HSE06 hybrid DFT predicts that the Cr_Cd defect in orthorhombic Cd4TeSe3 [Pmm2] (2h site at (0.5, 0.26, 0.54)) has a donor level (0/+1) above E_v of 0.12 eV and a donor level (0/+1) below E_c of 1.16 eV. HSE06 hybrid DFT predicts that monoclinic InSbS4 (001) [P2/m] (terminated by 2 S over InSb, from the bulk band edges) has an electron affinity of 5.81 eV. r2SCAN meta-GGA predicts that monoclinic SrCa(O2)2 (100) [C2] (terminated by O over half a plane of O and SrCa) has a calculated surface band gap of 2.40 eV. r2SCAN with HSE06 band edges predicts that the Sr_In defect in monoclinic SrCuInS3 [P2_1/m] (in the growth limit that most favours this defect) (remark: further charges may be stable) has an E_form at the VBM (q = -1) of 1.00 eV. r2SCAN meta-GGA predicts that rhombohedral Sr3MoO6 (11-20) [R-3] (terminated by O (out of SrO2) over 2 Sr, from the bulk band edges) has an electron affinity of 1.50 eV. r2SCAN+rVV10 predicts that orthorhombic Cs2P3 (110) [Fmmm] (terminated by Cs over 2 P) has a direction-averaged surface stress (tensile positive) of 0.2 N/m. r2SCAN meta-GGA predicts that the (01-12) surface of GdNi3 [R-3m] (ending in 3 Ni over Gd) has a direction-averaged surface stress (tensile positive) of 2.0 N/m. r2SCAN meta-GGA predicts that tetragonal CuAuSn (101) [I4/mmm] (terminated by half a plane of Cu over Sn) has a specific surface energy of 0.96 J m⁻². r2SCAN meta-GGA gives the (10-2) surface of PrAl3(BO3)4 [C2/c] (ending in O (out of 3 O) over half a plane of B4O6, 2 O (out of 3 O) and PrAl3, from the bulk band edges) (remark: 4f levels left out) an electron affinity of 2.54 eV. r2SCAN with HSE06 band edges predicts that the La_Sr defect in rhombohedral Ba2SrTeO6 [R-3] (in the growth limit that most favours this defect) has a defect formation energy at mid-gap of -0.42 eV. r2SCAN with HSE06 band edges gives the v_K defect in orthorhombic potassium triniobate [Cmcm] (in the growth limit that most favours this defect) (remark: further charges may be stable) a defect formation energy at mid-gap of 1.71 eV. HSE06 hybrid DFT gives a vacancy of As next to a vacancy of Ga in zinc-blende GaAs [F-43m] (remark: v_As can rearrange into a lower defect; v_Ga can rearrange into a lower defect) a pairing energy for (v_As–v_Ga)^• formed from v_As^• + v_Ga^× (isolated defects minus complex) of 2.11 eV, a pairing energy for (v_As–v_Ga)^× formed from v_As^• + v_Ga′ (isolated defects minus complex) of 2.31 eV and a pairing energy for (v_As–v_Ga)′′ formed from v_As^• + v_Ga′′′ (isolated defects minus complex) of 1.96 eV. r2SCAN+rVV10 gives the (01-18) surface of CdInPS [R3m] (ending in CdInPS over CdInPS, from the bulk band edges) an electron affinity of 4.47 eV. r2SCAN meta-GGA gives the (100) surface of Y2Hf2N3 [C2/m] (ending in half a plane of N over Y) a specific surface energy of 2.27 J m⁻². r2SCAN+rVV10 with HSE06 band edges gives the P_S defect in monoclinic AsS2 [P2_1] (position 2a, x/a = 0.4, y/b = 0.82, z/c = 0.25) (remark: further charges may be stable) a full width at half maximum of the emission band at 300 K for electron capture at charge 0 of 0.43 eV. r2SCAN meta-GGA gives the (110) surface of Sc2RuInC [P4/mmm] (ending in RuInC over 2 Sc and, on the other side, ending in 2 Sc over RuInC) a mean E_surf of 1.92 J m⁻² and a half the trace of the mean surface stress tensor (tensile positive) of 1.8 N/m. r2SCAN with HSE06 band edges gives the v_As defect in monoclinic BaAs2O6 [C2/c] (Wyckoff position 4e at (0, 0.69, 0.25)) an unpaired electron count at charge -5 of 0.00. r2SCAN with HSE06 band edges gives the Sn_Bi defect in mullite-type Bi2Al4O9 an unpaired electron count at charge +1 of 0.00, an unpaired electron count at charge 0 of 1 and an unpaired electron count at charge -1 of 0.00. r2SCAN meta-GGA predicts that tetragonal Ta2FeB2 (110) [P4/mbm] (terminated by B over Ta2B2) has a vacuum work function of 4.92 eV. r2SCAN with HSE06 band edges predicts that monoclinic CaLaGa3S7 [P2_1] has a Fermi-level limit for hole doping measured upward from the top of the valence band of 1.44 eV and a depth of the n-type pinning level below E_C of 0.98 eV. HSE06 hybrid DFT gives the Sc_Hf–Si_Hf complex in o-hafnium oxide [Pca2_1] (remark: the host may rearrange around Sc_Hf–Si_Hf(+2); shallow levels aren't counted) a most positive stable net charge of 2 e. r2SCAN with HSE06 band edges predicts that the v_As defect in monoclinic BeSiAsP [Cc] (in the growth limit that most favours this defect) has an E_form at the VBM (q = +1) of 1.93 eV, an E_form at the VBM (q = 0) of 2.75 eV and an E_form at the VBM (q = -1) of 4.26 eV. r2SCAN+U predicts that the v_O^× defect in tetragonal Sn2MoO6 [P4_2/mnm] (O-rich chemical potentials, position 8j, (x, y, z) = (0.31, 0.31, 0.33)) has a Δμ_tot of 0.0 Bohr magnetons. r2SCAN+rVV10 predicts that monoclinic CuMnTe4 (10-1) [P2/m] (terminated by Te over Cu) has a vacuum work function of 4.82 eV.